Calculations on TiSiS2 (space group Pmm2) (uniaxial [100] strain of +1.5%, laterally clamped) with LDA (remark: doubtful: it includes the strain energy of another functional's geometry) yield a ΔE vs. the undeformed cell of 3.532 meV per atom.

With rSCAN, we obtain for HfZr3O8 (space group P-4m2) (-2.4% biaxial strain in the (001) plane) a ΔE vs. the undeformed cell of 25.55 meV per atom and a half-trace of the in-plane stress tensor (compression negative) of -15.38 GPa.

Calculations on Zn4S3O (space group P3m1) (-1% biaxial strain in the (0001) plane) with PBE+D3(BJ) yield a ΔE vs. the undeformed cell of 1.697 meV per atom and a half-trace of the in-plane stress tensor (compression negative) of -1.308 GPa.

With PET-MAD-S 1.6 (machine-learned potential), we obtain for AlB2-type YB2 (uniaxial [11-20] strain of -3%, laterally clamped) a ΔE vs. the undeformed cell of 11.55 meV per atom and an axial stress under uniaxial loading (tensile positive) of -10.33 GPa.

Calculations on ZnAl2O4 spinel (space group Fd-3m) (biaxial ε_∥ = -0.8%, (001) plane) with rigid-ion Morse (force field) yield a ΔE vs. the undeformed cell of 0.878 meV per atom and a half-trace of the in-plane stress tensor (compression negative) of -1.910 GPa.

With optB88-vdW, we obtain for WSeTe (space group P63mc) (biaxial ε_∥ = -0.75%, (0001) plane) a ΔE vs. the undeformed cell of 1.529 meV per atom and a half-trace of the in-plane stress tensor (compression negative) of -1.369 GPa.

Calculations on Tl6SiGeF14 (space group Cmmm) (+1.2% biaxial strain in the (100) plane) with PET-OMat-S (machine-learned potential) yield a ΔE vs. the undeformed cell of 0.758 meV per atom and a half-trace of the in-plane stress tensor (compression negative) of 0.543 GPa.

Calculations on ordered In0.125Ga0.625Al0.25N (space group I-4m2) (biaxial ε_∥ = +0.5%, (001) plane) with MACE-MPA-0+D3(BJ) (machine-learned potential) yield a ΔE vs. the undeformed cell of 0.343 meV per atom and a half-trace of the in-plane stress tensor (compression negative) of 0.989 GPa.

With PET-OMAD-S+D3(BJ) (machine-learned potential), we obtain for Cs2SnGeBr3Cl3 (space group Pmmm) (-1.5% biaxial strain in the (001) plane) a ΔE vs. the undeformed cell of 3.222 meV per atom and a half-trace of the in-plane stress tensor (compression negative) of -1.127 GPa.

Calculations on InGaO3 (space group R-3) (uniaxial [1-100] strain of -2.4%, laterally clamped) with PBEsol yield a ΔE vs. the undeformed cell of 6.683 meV per atom and an axial stress under uniaxial loading (tensile positive) of -8.029 GPa.

With MACE-MPA-0 (machine-learned potential), we obtain for GaBN2 (space group P3m1) (+1.6% biaxial strain in the (0001) plane) a ΔE vs. the undeformed cell of 6.148 meV per atom and a half-trace of the in-plane stress tensor (compression negative) of 6.913 GPa.

Calculations on ordered PdGe0.5Si0.5 (space group Pmc21) ([001], [010] shear strain component = +0.75%) with SevenNet-0 (machine-learned potential) yield a ΔE vs. the undeformed cell of 0.104 meV per atom and a shearing stress of 0.288 GPa.